We ran PBEsol on r2SCAN+rVV10 geometries on rutile-type TiO₂ ((101) film strained 25% of the way to the lattice of SnO2, space group P1, the ideal rutile cell's axes) (remark: not checked against measurements; its symmetry isn't settled) and found that its mean Born effective charge of Ti along a is 6.09 e, its mean Born effective charge of Ti along b is 6.10 e, its mean Born effective charge of Ti along c is 7.64 e, its mean Born effective charge of O along a is -3.05 e, its mean Born effective charge of O along b is -3.05 e and its mean Born effective charge of O along c is -3.82 e.
When Hf adatom on a free-standing 1T-PtS₂ monolayer with a nearest-neighbour S divacancy across the layer, one vacancy in the top and one in the bottom face is calculated with RPBE on r2SCAN+rVV10 geometries (remark: the same calculation in r2SCAN+rVV10 missed its lab check; may not be converged; the empty opening is metastable), the energy relative to the free atom (at the transition state for passing through) is -6.61 eV and the energy relative to an adatom on the pristine sheet (at the transition state for passing through) is -1.92 eV.
We ran HSE06-D3(BJ)//r2SCAN+rVV10 on the reaction O-H* + Zr(NMe2)4 → O-Zr(NMe2)3* + HNMe2 (first ligand exchange) on hydroxylated β-Ga₂O₃ substrate, (010) face, OH site density 5.8 nm^-2 (terminal) and 5.8 nm^-2 (bridging) (1.37 nm² surface cell) (remark: not checked against measurements; other bonds change too) and found that its reaction energy (from the separated reactants to the separated products) is -1.71 eV, its reaction energy (from the separated reactants to the adsorbed products, before desorption) is -2.57 eV and its desorption energy of the gaseous product is 0.86 eV.
We ran PBE0-D3(BJ)//ωB97X-D3(BJ) on the gas-phase dissociative electron attachment e⁻ + SnHI → SnH + I⁻ (remark: not checked against measurements) and found that its thermochemical threshold energy at 0 K is -0.22 eV.